compound  space group  system  theory  remark  result
oxygen interstitial (O_i) in a-In-Ga-Zn-O with In:Ga:Zn = 1:3:6  -  at a site where it sits at charge 0 as a peroxide ion, one O bonded to Zn at 1.92, 1.95 and 2.24 Å, the other O to Zn at 1.98 and 2.10 Å, E_F at the CBM, referenced to ½O2  HISS  a learned potential made the glass; not checked against measurements, and a related check on crystals missed; a single hole may be bound too weakly; one site in one model; includes a lasting rearrangement of the glass  formation energy in charge state -1 -0.71 eV
monoclinic HfO2  No. 14  interstitial tungsten atom (W_i), total magnetic moment 1 μB for q = +3 and 0 μB for q = +2  r²SCAN  the host also self-traps holes; such energies were too low in their lab check  vertical transition energy for radiative hole capture, initial charge state +2 1.58 eV; optical ionization energy (vertical) for hole detrapping from charge +3 3.21 eV
Zr monomer on W(211)  -  -  transition-state theory on PBEsol  the same calculation in r2SCAN+rVV10 missed its lab check on barriers  hopping rate per path in the easiest direction at 25 °C 1700 s⁻¹; hopping rate per path in the easiest direction at 100 °C 120000 s⁻¹; hopping rate per path in the easiest direction at 250 °C 1.5e+07 s⁻¹; hopping rate per path in the easiest direction at 400 °C 2.2e+08 s⁻¹
fluorinated (111) surface of cubic bixbyite In2O3, 3.4 F atoms/nm²  -  reaction In* + 3 F* + 2 CH3COOH(g) → In vacancy + InF(CH3COO)2(g) + 2 HF(g) at a top In atom (originally bonded to 3 O and 3 F), surface area of 1.78 nm² per cell  HSE06-D3(BJ)//r2SCAN+rVV10  r2SCAN+rVV10 missed its lab check on which materials etch  ΔE_overall per atom removed 5.04 eV
Ru  No. 194  stretched along [2-1-13], otherwise unconstrained  r²SCAN  past the first instability in r2SCAN  interatomic distance for the most elongated Ru–Ru neighbor pair under 7.5% tensile strain 2.826 Å; interatomic distance for the most elongated Ru–Ru neighbor pair under 8.8% tensile strain 2.860 Å; interatomic distance for the most elongated Ru–Ru neighbor pair under 10% tensile strain 2.895 Å; interatomic distance for the most elongated Ru–Ru neighbor pair under 11.1% tensile strain 2.927 Å; interatomic distance for the most elongated Ru–Ru neighbor pair under 12.5% tensile strain 2.971 Å; interatomic distance for the most elongated Ru–Ru neighbor pair under 15% tensile strain 3.058 Å
wurtzite ZnO  No. 186  sodium–sulfur defect pair (Na_Zn–S_O), net charge +3, C1 with pseudo-Cs symmetry  HSE06 at r2SCAN's lattice  further local modes may be missing  average distance between the defect S atom and 2 neighboring O atoms 1.611 Å
reaction H2O* → OH* + H* on Si-terminated PtSi(011) (axes b < a < c) precovered with 15.8 Si per nm²  -  in-plane cell area 1.58 nm²  rev-vdW-DF2  this method missed its lab check on clean surfaces' barriers; the surface itself rearranges; the layer rearranges into a lower form than its reference; an adsorbed state may be short-lived; the search may have missed a lower arrangement of the layer  reverse reaction barrier with respect to separately adsorbed products 1.78 eV
hexagonal GaN  -  iron–sulfur defect pair (Fe_Ga–S_N), charge 0, spin 2, about Cs symmetry, nucleus: Ga with 4 N at 1.91 to 1.97 Å, 3.23 Å from the atom with the most spin, mean of 2 alike  PBEsol on HSE06 geometries  -  nuclear quadrupole coupling constant (NQCC) of gallium-69 -9.44 MHz; Voronoi atomic spin population ρ 0.011 electrons